Simulation summary

At the N12-SX level, Ag1 Ga1 S4 Zn2 [Aem2, #39] (remark: doubtful: it includes the strain energy of another functional's geometry) shows a relative energy E_rel (reference: I4̄2m ordering) of 23.59 meV per atom. According to HSE06 hybrid DFT, Cu1 Ga1 Mg2 Se4 [C2, #5] has a relative energy E_rel (reference: I4̄2m ordering) of -0.891 meV per atom. At the mBEEF level, Ag3 Bi1 O4 [Aem2, #39] (remark: doubtful: it includes the strain energy of another functional's geometry) shows a relative energy E_rel (reference: I4̄2m ordering) of -43.68 meV per atom. According to r2SCAN meta-GGA, Au1 In1 Mg2 S4 [Pmm2, #25] (remark: doubtful: it includes the strain energy of another functional's geometry) has a relative energy E_rel (reference: I4̄2m ordering) of 44.73 meV per atom. According to DFT-LDA, Bi4 Hf1 Pt4 Zr2 [Ama2, #40] (remark: doubtful: it includes the strain energy of another functional's geometry) has a relative energy E_rel (reference: I4̄2m ordering) of 5.855 meV per atom. According to SOGGA11, Cu2 Ga1 Mn1 Se4 [C2, #5] (remark: doubtful: it includes the strain energy of another functional's geometry) has a relative energy E_rel (reference: I4̄2m ordering) of -1.854 meV per atom. At the DFT-LDA level, Li2 Mg1 S4 Si1 [Aem2, #39] shows a relative energy E_rel (reference: I4̄2m ordering) of 150.7 meV per atom. According to DFT-LDA, Cd1 Cu2 Si1 Te4 [C2, #5] (remark: doubtful: it includes the strain energy of another functional's geometry) has a relative energy E_rel (reference: I4̄2m ordering) of 16.50 meV per atom. According to MACE-MPA-0 (machine-learned potential), Be1 Mg1 Se4 Zn2 [C2, #5] has a relative energy E_rel (reference: I4̄2m ordering) of 5.176 meV per atom. According to r2SCAN meta-GGA, Cu1 Mg2 S4 Sc1 [Pmm2, #25] has a relative energy E_rel (reference: I4̄2m ordering) of 50.48 meV per atom. According to r²SCAN+rVV10, In3AlSb4 [Pmm2] (remark: doubtful: it includes the strain energy of another functional's geometry) has a relative energy E_rel (reference: I4̄2m ordering) of 2.804 meV per atom. At the r2SCAN meta-GGA level, Cu2 Ge1 S4 Zn1 [P1, #1] shows a relative energy E_rel (reference: I4̄2m ordering) of 5.662 meV per atom. According to SevenNet-l3i5+D3(BJ) (machine-learned potential), Hg2 Se1 Te1 [P4̄m2, #115] has a relative energy E_rel (reference: I4̄2m ordering) of 5.491 meV per atom. At the DFT (PBEsol) level, Cu2CdSnTe4 [I-4] (remark: doubtful: it relaxed to a cell whose proportions differ from the given one's by over 8%) shows a relative energy E_rel (reference: I4̄2m ordering) of 2.312 meV per atom. According to HSE06 hybrid DFT, Ag1 Mg1 Se4 Zn2 [P1, #1] (remark: doubtful: it includes the strain energy of another functional's geometry) has a relative energy E_rel (reference: I4̄2m ordering) of -10.74 meV per atom. According to r²SCANh, MgHg2ZnSe4 [Ama2] (remark: doubtful: it includes the strain energy of another functional's geometry) has a relative energy E_rel (reference: I4̄2m ordering) of 10.00 meV per atom. According to PET-MAD-S 1.6 (machine-learned potential), Au1 Cu2 Ga1 Te4 [Pmm2, #25] has a relative energy E_rel (reference: I4̄2m ordering) of 1.426 meV per atom. According to MS-PBEl, Ag1 Cu2 Ga1 Te4 [Amm2, #38] (remark: doubtful: it includes the strain energy of another functional's geometry) has a relative energy E_rel (reference: I4̄2m ordering) of 2.807 meV per atom. According to HSE06 hybrid DFT, Ga4SnSb2Te [Cm] (remark: doubtful: it includes the strain energy of another functional's geometry) has a relative energy E_rel (reference: I4̄2m ordering) of 32.17 meV per atom. At the PET-OMat-S+D3(BJ) (machine-learned potential) level, Cl4 Cu2 Mg1 [Aem2, #39] shows a relative energy E_rel (reference: I4̄2m ordering) of 18.72 meV per atom. At the SevenNet-l3i5 (machine-learned potential) level, Cu2CdGeSe4 [Aem2] shows a relative energy E_rel (reference: I4̄2m ordering) of 12.60 meV per atom. At the DFT-LDA level, Au1 Cu2 Ge1 Te4 [Aem2, #39] (remark: doubtful: it includes the strain energy of another functional's geometry) shows a relative energy E_rel (reference: I4̄2m ordering) of 6.037 meV per atom. At the DFT-LDA level, Al1 Cu2 Se4 Tl1 [C2, #5] (remark: doubtful: it includes the strain energy of another functional's geometry) shows a relative energy E_rel (reference: I4̄2m ordering) of 2.566 meV per atom. According to DFT (PBEsol), Cu2 Hg1 Sn1 Te4 [C2, #5] has a relative energy E_rel (reference: I4̄2m ordering) of 3.120 meV per atom. At the PET-OMat-S (machine-learned potential) level, Cu2ZnZrSe4 [C2] shows a relative energy E_rel (reference: I4̄2m ordering) of 0.021 meV per atom. At the HSE06 hybrid DFT level, Cu3SbTe4 [Fmm2] (I-4 order) (remark: doubtful: it includes the strain energy of another functional's geometry) shows a relative energy E_rel (reference: I4̄2m ordering) of -0.057 meV per atom. At the HSE06 hybrid DFT level, Hg4 S1 Se1 Te2 [C2, #5] (remark: doubtful: it includes the strain energy of another functional's geometry) shows a relative energy E_rel (reference: I4̄2m ordering) of -10.05 meV per atom. According to SevenNet-0 (machine-learned potential), BeCu2SiSe4 [Amm2] has a relative energy E_rel (reference: I4̄2m ordering) of 23.91 meV per atom. At the DFT (PBEsol) level, AgCd2GaO4 [Aem2] shows a relative energy E_rel (reference: I4̄2m ordering) of 24.53 meV per atom. According to HSE06 hybrid DFT, Cd1 Cu2 S4 Si1 [C2, #5] (remark: doubtful: it includes the strain energy of another functional's geometry) has a relative energy E_rel (reference: I4̄2m ordering) of 16.86 meV per atom. At the MACE-MPA-0 (machine-learned potential) level, Ag3 Bi1 Se4 [Amm2, #38] shows a relative energy E_rel (reference: I4̄2m ordering) of 10.23 meV per atom.